| Crystal | Symmetry | Case | Method | Remark | Result |
|---|---|---|---|---|---|
| rhombohedral AgInSe$_{2}$ (silver indium selenide) | R$\bar{3}$m, #166 | Pt$_\text{In}$, sublattice concentration 1/7 | r²SCAN | - | calculated highest occupied to lowest unoccupied eigenvalue gap 0.000 eV |
| cubic Si$_{8}$C$_{7}$Ge | F$\bar{4}$3m, #216 | C$_\text{i}^{×}$, supercell size: 64 atoms | LDA | doubtful: the moment doesn't fit the electron count, so bands are partly filled on this k-mesh | total magnetization of the cell 1.794 μB; largest local magnetic moment (spin contribution) 0.211 μB |
| (10$\bar{1}$0) hexagonal Y$_{3}$PtPd$_{2}$In$_{3}$ surface | P$\bar{6}$2m, #189 | 6.6 Å thick layer | GGA-PBEsol | doubtful | electronic density of states near the Fermi level (within about 0.2 eV) 0.862 states/eV per atom |
| trigonal Hf$_{2}$ZrC$_{2}$N | P3m1, #156 | B$_\text{C}$ (next to 6 Hf), 5.56% B-doped | r²SCAN | - | electronic density of states near the Fermi level (within about 0.4 eV) 0.153 states/eV per atom |
| Cs2KRhCl6 | Fm-3m | neutral Cl vacancy, 40-atom cell | DD-RSH-CAM | - | calculated largest energy gap near the Fermi level 4.905 eV; calculated highest occupied to lowest unoccupied eigenvalue gap 4.905 eV; total magnetization of the cell 1 μB; largest local magnetic moment (spin contribution) 0.855 μB |
| monoclinic Sn$_{6}$Ge$_{3}$Si | Cm, #8 | V$_\text{Sn}^{×}$ (site 3 of 6), 30-site supercell, all Δμ = 0 relative to the elemental phases | r²SCAN+SOC | doubtful: it includes the strain energy of another functional's geometry | E$_{f}$ 1.53 eV |
| Cu$_{2}$TiTe$_{3}$ | - | I$_\text{Te}$ (next to 3 Cu and 2 Ti) in a sheet, 5.56% I-doped | r²SCAN | - | electronic density of states near the Fermi level (within about 0.4 eV) 0.380 states/eV per atom |
| monoclinic Ru$_{3}$Cu$_{8}$ | C2/m, #12 | Ag$_\text{Ru}$ (next to 11 Cu and 1 Ru), sublattice concentration 1/9 | r²SCAN | - | a-axis lattice constant 8.132 Å; lattice parameter b 3.702 Å; c-axis lattice parameter 9.369 Å; doped-site bond distance d$_{avg}$, averaged over the 12 nearest neighbours 2.629 Å; atomic volume change ΔΩ/Ω$_{0}$ 0.739 % |
| TiNbMnRu | - | thin film exposing the (110) face, ca. 9 Å thick, outermost manganese exchanged for nickel | GGA-PBEsol | - | electronic density of states near the Fermi level (within about 0.2 eV) 0.625 states/eV per atom |
| Li2Ga2SeTe3 | C2 | - | HSE | - | harmonic mean of the directional hole effective masses 0.393 mₑ |
| orthorhombic FeCo$_{6}$Ni$_{5}$ | Immm, #71 | - | PET-OMat-S (machine-learned potential) | - | frequency of the lowest Γ-point optical mode (negative values denote imaginary frequencies) 131.8 cm-1 |
| trigonal La$_{2}$PbI$_{2}$ | P$\bar{3}$m1, #164 | free-standing 2D crystal, 1-layer | HLE17 | doubtful | harmonic mean of the directional hole effective masses 1.541 mₑ |